{"compound": "Au3In3N2P2", "space_group": "P4mm, no. 99", "method": "r2SCAN meta-GGA", "mean density of states in a window of roughly ±0.2 eV centred on EF [states/eV per atom]": 0.246}
{"compound": "LiCo4PBi2", "space_group": "P4/mmm, no. 123", "method": "GGA-PBEsol", "remark": "doubtful", "mean density of states in a window of roughly ±0.2 eV centred on EF [states/eV per atom]": 1.115, "degree of spin polarisation around EF [%]": -15.23}
{"compound": "TaC", "space_group": "P63/mmc, no. 194", "method": "r2SCAN meta-GGA", "mean density of states in a window of roughly ±0.2 eV centred on EF [states/eV per atom]": 0.422}
{"compound": "Cu2SnGeO4", "space_group": "Cm", "method": "LDA+U", "mean density of states in a window of roughly ±0.2 eV centred on EF [states/eV per atom]": 0.309}
{"compound": "V4O", "space_group": "Pm-3m", "system": "on the lattice of V4N", "method": "GGA-PBEsol", "mean density of states in a window of roughly ±0.2 eV centred on EF [states/eV per atom]": 1.295}
{"compound": "HfWO4", "space_group": "P4/mmm, no. 123", "system": "biaxial ε∥ = +2%, (110) plane", "method": "GGA-PBE", "mean density of states in a window of roughly ±0.2 eV centred on EF [states/eV per atom]": 0.881, "strain-induced change in total energy [meV atom⁻¹]": 14.96, "⟨σ∥⟩ (tension positive) [GPa]": 10.34}
{"compound": "Au", "space_group": "Fm-3m", "method": "revTPSS", "mean density of states in a window of roughly ±0.2 eV centred on EF [states/eV per atom]": 0.278, "average band velocity magnitude at EF [10⁵ m/s]": 13.61, "modulus of rigidity (Hill average) [GPa]": 30.40, "E_VRH [GPa]": 86.30, "elastic tensor component C11 [GPa]": 199.8, "elastic tensor component C12 [GPa]": 167.1, "measured": "shear modulus = 27 GPa (fcc), Young's modulus = 79 GPa (fcc), C11 = 192.44 GPa (single crystal, 296.5 K), C12 = 157 GPa (fcc)"}
{"compound": "NaLiMn2S4", "space_group": "Pm, no. 6", "system": "(001) biaxial strain, ε∥ = -4.5%, ε⊥ = 0", "method": "GGA-PBE", "mean density of states in a window of roughly ±0.2 eV centred on EF [states/eV per atom]": 0.405, "degree of spin polarisation around EF [%]": 99.99, "highest spin magnetic moment among all atomic sites [μB]": 3.757, "strain-induced change in total energy [meV atom⁻¹]": 15.26, "⟨σ∥⟩ (tension positive) [GPa]": -2.587}
{"compound": "Ni2PI", "space_group": "Cm, no. 8", "method": "r2SCAN meta-GGA", "mean density of states in a window of roughly ±0.2 eV centred on EF [states/eV per atom]": 0.586}
{"compound": "hcp Mg", "space_group": "P63/mmc", "method": "GGA-PBEsol", "mean density of states in a window of roughly ±0.2 eV centred on EF [states/eV per atom]": 0.375, "average band velocity magnitude at EF [10⁵ m/s]": 10.37}
{"compound": "LiMg2Pt", "space_group": "Fm-3m, no. 225", "system": "biaxial ε∥ = +1%, (001) plane", "method": "GGA-PBEsol", "mean density of states in a window of roughly ±0.2 eV centred on EF [states/eV per atom]": 0.366, "average band velocity magnitude at EF [10⁵ m/s]": 8.111, "strain-induced change in total energy [meV atom⁻¹]": 0.654, "⟨σ∥⟩ (tension positive) [GPa]": 0.765}
{"compound": "Fe4C", "space_group": "Pm-3m, no. 221", "method": "DFT-LDA", "remark": "doubtful", "mean density of states in a window of roughly ±0.2 eV centred on EF [states/eV per atom]": 1.405, "degree of spin polarisation around EF [%]": 59.15, "modulus of rigidity (Hill average) [GPa]": 149.6, "E_VRH [GPa]": 382.0, "elastic tensor component C11 [GPa]": 590.2, "elastic tensor component C12 [GPa]": 131.9}
{"compound": "Ni4AuCuSn2", "space_group": "R-3m, no. 166", "system": "biaxial ε∥ = -3.6%, (10-10) plane", "method": "GGA-PBE", "mean density of states in a window of roughly ±0.2 eV centred on EF [states/eV per atom]": 0.614, "strain-induced change in total energy [meV atom⁻¹]": 13.64, "⟨σ∥⟩ (tension positive) [GPa]": -4.456}
{"compound": "ordered MnSe0.5Te0.5", "space_group": "P-6m2, no. 187", "system": "biaxial ε∥ = +1.6%, (0001) plane", "method": "GGA-PBE", "remark": "doubtful", "mean density of states in a window of roughly ±0.2 eV centred on EF [states/eV per atom]": 0.069}
{"compound": "AgCuAl", "space_group": "R3m", "method": "GGA-PBEsol", "mean density of states in a window of roughly ±0.2 eV centred on EF [states/eV per atom]": 0.296, "average band velocity magnitude at EF [10⁵ m/s]": 9.012}
{"compound": "CoPd", "space_group": "R-3m, no. 166", "method": "WC", "mean density of states in a window of roughly ±0.2 eV centred on EF [states/eV per atom]": 1.174, "average band velocity magnitude at EF [10⁵ m/s]": 3.356, "degree of spin polarisation around EF [%]": -76.01, "highest spin magnetic moment among all atomic sites [μB]": 1.913, "measured": "CoPd (phase not stated): ordered moment = 2 μB (for Co, neutron diffraction)"}
{"compound": "Cu2Al3", "space_group": "P-3m1, no. 164", "system": "(0001) biaxial strain, ε∥ = +1.6%, ε⊥ = 0", "method": "r2SCAN meta-GGA", "mean density of states in a window of roughly ±0.2 eV centred on EF [states/eV per atom]": 0.229, "strain-induced change in total energy [meV atom⁻¹]": 6.823, "⟨σ∥⟩ (tension positive) [GPa]": 4.439}
{"compound": "Fe3CoB4", "space_group": "Pm", "system": "-1% uniaxial strain along [001]", "method": "GGA-PBE", "mean density of states in a window of roughly ±0.2 eV centred on EF [states/eV per atom]": 0.711, "degree of spin polarisation around EF [%]": -72.53, "highest spin magnetic moment among all atomic sites [μB]": 1.264, "strain-induced change in total energy [meV atom⁻¹]": 0.613, "uniaxial stress (+ tensile, − compressive) [GPa]": -2.300}
{"compound": "HgBa2CdO4", "space_group": "P4/mmm", "method": "RPBE", "mean density of states in a window of roughly ±0.2 eV centred on EF [states/eV per atom]": 0.100}
{"compound": "FeCoPdNi", "space_group": "Pmmm, no. 47", "method": "vdW-DF-cx", "mean density of states in a window of roughly ±0.2 eV centred on EF [states/eV per atom]": 0.743, "average band velocity magnitude at EF [10⁵ m/s]": 3.537, "degree of spin polarisation around EF [%]": -57.84, "highest spin magnetic moment among all atomic sites [μB]": 2.840}
{"compound": "Co2ZrSi2", "space_group": "I4/mmm, no. 139", "system": "(110) biaxial strain, ε∥ = -3%, ε⊥ = 0", "method": "GGA-PBE", "mean density of states in a window of roughly ±0.2 eV centred on EF [states/eV per atom]": 0.499, "strain-induced change in total energy [meV atom⁻¹]": 38.00, "⟨σ∥⟩ (tension positive) [GPa]": -16.13}
{"compound": "MoReS3Te", "space_group": "P3m1, no. 156", "system": "P = 1.5 GPa", "method": "PBE+D3(BJ)", "mean density of states in a window of roughly ±0.2 eV centred on EF [states/eV per atom]": 0.475, "degree of spin polarisation around EF [%]": 9.03, "highest spin magnetic moment among all atomic sites [μB]": 0.347}
{"compound": "δ-TiN", "method": "DFT-LDA", "mean density of states in a window of roughly ±0.2 eV centred on EF [states/eV per atom]": 0.386, "average band velocity magnitude at EF [10⁵ m/s]": 7.556, "modulus of rigidity (Hill average) [GPa]": 213.7, "E_VRH [GPa]": 526.0, "elastic tensor component C11 [GPa]": 694.1, "elastic tensor component C12 [GPa]": 141.1, "measured": "shear modulus = 173 GPa (Brillouin scattering), Young's modulus = 340 GPa, C11 = 625 GPa (cubic), C12 = 165 GPa (cubic)"}
{"compound": "TaSbI", "space_group": "P3m1, no. 156", "method": "rev-vdW-DF2", "mean density of states in a window of roughly ±0.2 eV centred on EF [states/eV per atom]": 0.768, "average band velocity magnitude at EF [10⁵ m/s]": 3.717}